Crystal  System  Theory  Remark  Nuclear quadrupole coupling constant C_Q of ¹⁷O [MHz]
amorphous In-Ga-Zn oxide (In:Ga:Zn = 2:1:3)  O atom (bonded to 2 In and 2 Zn at 1.88 to 2.35 Å), defect-free, quenched sample 4  LAK on r2SCAN geometries  such values missed their lab check; a learned potential made the glass  2.24